Computed values

We ran r2SCAN meta-GGA on Ni₂SeS (space group Cmm2, no. 35) and found that its nickel phonon band centre is 178 cm-1, its selenium phonon band centre is 151 cm-1 and its sulfur phonon band centre is 268 cm-1.
We ran r2SCAN meta-GGA on Zn₄CdSe₅ (space group I4̄m2, no. 119) and found that its cadmium phonon band centre is 103 cm-1, its zinc phonon band centre is 144 cm-1 and its selenium phonon band centre is 157 cm-1.
When cadmium selenate (space group Pmn2₁, no. 31) is calculated with r2SCAN meta-GGA, the cadmium phonon band centre is 114 cm-1, the selenium phonon band centre is 335 cm-1 and the oxygen phonon band centre is 443 cm-1.
When Bi₂AcLi₂Na (space group P3̄m1, no. 164) is calculated with r2SCAN+rVV10, the sodium phonon band centre is 148 cm-1, the lithium phonon band centre is 283 cm-1, the actinium phonon band centre is 72 cm-1 and the bismuth phonon band centre is 72 cm-1.
When SnSrOTe (space group Pnma, no. 62) is calculated with r2SCAN+rVV10, the strontium phonon band centre is 123 cm-1, the tin phonon band centre is 108 cm-1, the oxygen phonon band centre is 366 cm-1 and the tellurium phonon band centre is 86 cm-1.
We ran r2SCAN+rVV10 on CrNb2S6 (space group C2/m) and found that its chromium phonon band centre is 221 cm-1, its niobium phonon band centre is 138 cm-1 and its sulfur phonon band centre is 270 cm-1.
We ran r2SCAN meta-GGA on strontium tellurite (space group P2₁/c, no. 14) and found that its strontium phonon band centre is 133 cm-1, its tellurium phonon band centre is 185 cm-1 and its oxygen phonon band centre is 387 cm-1.
When pentavanadium octasulfide (space group C2/m, no. 12) is calculated with r2SCAN meta-GGA, the vanadium phonon band centre is 220 cm-1 and the sulfur phonon band centre is 272 cm-1.